Computed values

Formula; Space group; Functional; Result
GaMoNi6; P4/mmm; DFT (r2SCAN); "Mo 4d electron count per atom (filled states) 5.3; centre of gravity of the occupied Mo 4d states with respect to the Fermi energy -3.88 eV; Ni 3d electron count per atom (filled states) 8.8; centre of gravity of the occupied Ni 3d states with respect to the Fermi energy -2.40 eV; Ga 4s electron count per atom (filled states) 1.3; centre of gravity of the occupied Ga 4s states with respect to the Fermi energy -7.87 eV"
Cl6HgRb2Tc; C2/m; r2SCAN+rVV10; "Cl 3p electron count per atom (filled states) 5.5; chlorine 3p band centre (filled states only, valence band top at zero) -2.40 eV"
AsBiCs4Rb2; P-6m2; r2SCAN+rVV10; "Bi 6p electron count per atom (filled states) 4.7; bismuth 6p band centre (filled states only, valence band top at zero) -0.47 eV; As 4s electron count per atom (filled states) 1.8; arsenic 4s band centre (filled states only, valence band top at zero) -8.40 eV; As 4p electron count per atom (filled states) 4.7; arsenic 4p band centre (filled states only, valence band top at zero) -0.37 eV"
Ge4Ni4Sc3; Immm; DFT (r2SCAN); "Sc 3d electron count per atom (filled states) 1.9; centre of gravity of the occupied Sc 3d states with respect to the Fermi energy -2.24 eV; Ni 3d electron count per atom (filled states) 8.9; centre of gravity of the occupied Ni 3d states with respect to the Fermi energy -2.11 eV; Ge 4s electron count per atom (filled states) 1.4; centre of gravity of the occupied Ge 4s states with respect to the Fermi energy -9.28 eV"